According to r²SCAN, Zr4HfO10 (Immm, #71) (at a pressure of 3 GPa) has a lattice constant a of 3.581 Å, a lattice constant b of 5.064 Å, a lattice constant c of 17.90 Å, a density of 7.195 g/cm³, a mean distance to the nearest neighbour of 2.189 Å and a shortest distance from Zr to its first shell of neighbours of 2.193 Å.